DFT results

Q: What does ωB97M-V//PBE0-D3(BJ) give for gaseous ReCl2?
A: The energy of the quartet relative to the sextet is 56.0 kJ/mol.

Task: estimate the r²SCAN result for a phosphorus dopant on a gallium site in monoclinic Ga2O3 (ground-state structure at each charge state q) (remark: not checked against measurements).
Answer: algebraically smallest eigenvalue of Pij, the elastic dipole tensor, in the +2 charge state with EF at the valence-band edge (positive if the crystal expands) -4.8 eV, elastic dipole tensor, middle principal component, q = +2, EF at VBM, positive if the defect expands the lattice -4.0 eV and largest elastic dipole eigenvalue at charge +2, Fermi energy at the valence-band maximum (positive if the lattice expands) -0.6 eV

Q: What does r²SCAN+rVV10 on r²SCAN geometries give for one impact of a neutral 25 eV Ar atom on Mo(110), with half a layer of O in threefold hollows (2×1) (incident along the normal, on a line that passes 0.72 Å from O 1.1 Å above the top and 0.97 Å from Mo 0.1 Å below the top, slab at 0 K, at the moment of the greatest force on the projectile) (remark: not checked against measurements; one trajectory, not a mean)?
A: The potential energy U, with U = 0 for the slab at rest and the projectile infinitely far away is 13.89 eV.

Q: What does LAK on r²SCAN geometries give for an O atom (bonded to 2 In and 1 Zn; 3.15 Å from the defect) at interstitial H (charge +1; as a hydroxyl; nearest metals Zn at 2.2 Å, Zn at 2.4 Å, Zn at 2.7 Å, In at 2.7 Å and In at 2.9 Å) in a-InGaZnO4 (remark: such values missed their lab check; a learned potential made the glass)?
A: The C_Q (e²qQ/h) of ¹⁷O is 2.80 MHz.

Q: What does PBEsol give for cubic AuCsCl3 (Pm-3m, No. 221) (at the r2SCAN equilibrium geometry) (remark: without dispersion, so weakly bound layers or chains may lie too far apart)?
A: The ρ₀λ product (constant mean free path approximation) is 30.4 ×10⁻¹⁶ Ω m².

Q: What does LAK on r²SCAN geometries give for a Ga atom (bonded to 4 O at 1.83 to 1.92 Å) in a-In–Ga–Zn–O with cation ratio In:Ga:Zn = 2:2:1 (pristine structure from quench run 7) (remark: such values missed their lab check; a learned potential made the glass)?
A: The nuclear quadrupole coupling constant C_Q of ⁷¹Ga is 25.7 MHz.

Q: What does optB88-vdW//rev-vdW-DF2 give for N2O* → NO* + N* on Ni(111) (remark: not checked against measurements)?
A: The ΔE of reaction with adsorbates at infinite separation is -1.63 eV.

Task: estimate the r²SCAN result for a scandium-on-aluminum antisite in cubic ScAl3 (Pm-3m, No. 221).
Answer: relaxation volume V_rel calculated with a supercell of 216 lattice sites 12.1 Å3, minimum interatomic distance between the defect atom and Al 2.91 Å and Bader charge on the Sc point-defect atom 1.22 e

Q: What does optB88-vdW//rev-vdW-DF2 give for the surface reaction CH3C(ads) + O(ads) → CH2C(ads) + OH(ads) on Ru(10-15) (remark: the same calculation in rev-vdW-DF2 missed its lab check)?
A: The activation barrier with respect to the separately adsorbed reactants is 1.13 eV.

Q: What does ωB97M-V without VV10//ωB97X-D3(BJ) give for gaseous GeClI2 (name: chlorodiiodogermyl radical) (remark: not checked against measurements)?
A: The mean static electronic polarisability is 18.2 Å3.

Q: What does PBEsol give for the band of the O-H stretch of OH bonded to Al (2 modes per cell) on AlN(0001) surface with 75% of the surface Al sites terminated by OH and 25% by H2O (cell area 1.0 nm²) (remark: not checked against measurements; the slab has an unscreened polarization field)?
A: The infrared intensity I⊥ (per cell, field perpendicular to the surface plane) is 16 km/mol.

Task: estimate the RPBE on rescaled r²SCAN geometries result for a freestanding (010) thin film (t = 0.18 nm) of orthorhombic Ni2Si (Pnma, No. 62) (1 ML thick).
Answer: N(EF) 0.744 states/(eV atom)

Q: What does PBEsol + Boltzmann transport with a constant mean free path give for Ta2NiS5 (Cmcm) (r2SCAN structure, axes a < b < c) (remark: the same calculation in r2SCAN missed its lab check; without dispersion, so weakly bound layers or chains may lie too far apart; it has a gap, or nearly one, in some functional, so may be no metal; the mean Hall coefficient's sign depends on the scattering that is assumed; so anisotropic that a polycrystal's value can lie far from the mean; numerically unsure, as it hardly conducts in one direction)?
A: The ordinary Hall coefficient R0 at 295 K in a weak field parallel to a (negative for electron-like carriers) is 69.5 ×10⁻¹⁰ m³/C, the ordinary RH at 295 K (H ∥ b, low-field limit, negative if electron-like) is 67.1 ×10⁻¹⁰ m³/C, the ordinary Hall resistivity per unit field ρH/B at 295 K for weak B along c (negative for electron-like conduction) is -165 ×10⁻¹⁰ m³/C and the directional mean of the ordinary Hall coefficient for ωcτ ≪ 1 at 295 K (RH < 0 for electrons) is -9.51 ×10⁻¹⁰ m³/C.

Q: What does r²SCAN+rVV10 give for polar orthorhombic (Pca21) ZrO2 with In on 3.12% of the cation sites and Nb on 3.12% of the cation sites (stress-free, one quasi-random Zr30InNbO64 cell)?
A: The mean net Bader charge of In is 2.04 e, the mean net Bader charge of Zr is 2.69 e, the mean net Bader charge of Nb is 2.88 e and the mean net Bader charge of O is -1.34 e.

Q: What does r²SCAN ΔSCF on r²SCAN+rVV10 geometries give for a surface Al atom (bonded to 6 Ni and 4 Al, and to O of the adsorbate; 0.1 Å above the adsorbate-free surface's top heavy atom) beside intact adsorbed H2O on bare, unpassivated (110) NiAl (surface coverage 1.08 nm⁻²) (remark: its lab check passed, but had no case like this)?
A: The Al 2p3/2 binding energy shift relative to the substrate peak is 0.43 eV, the initial-state contribution to the Al 2p3/2 core-level shift relative to the substrate peak is 0.53 eV and the final-state contribution to the Al 2p3/2 core-level shift relative to the substrate peak is -0.10 eV.

Task: estimate the rev-vdW-DF2 result for an ordered monolayer of the aminosilane C10H17NSi (O-H* + R-SiMe2(NMe2) → O-SiMe2R* + HNMe2, R = phenyl) on OH-terminated α-cristobalite SiO2(101) (single silanols, 4.9 nm⁻²) (surface density 2.45 molecules per nm², 2 in each cell) (remark: this kind of calculation missed its lab check; such tilts were far too large).
Answer: mean polar angle of the tail axes w.r.t. the surface normal 47.5 deg